First-principles data

Ag9 Au1 In2 (Cmmm, #65) by DFT-PBEsol => ΔEf -0.06 eV per atom
ZrVSiN (R3m) by DFT-PBE => ΔEf -0.83 eV per atom
W4S5Se3 (P3m1), -3% biaxial strain in the (0001) plane, other dimensions held by AM05 => hole effective mass mh* harmonically averaged over directions 1.081 m_0
cobalt difluoride (P42/mnm, #136), -3.6% biaxial (001) strain at constant perpendicular cell length by r2SCAN+rVV10 => calculated VBM–CBM gap 1.59 eV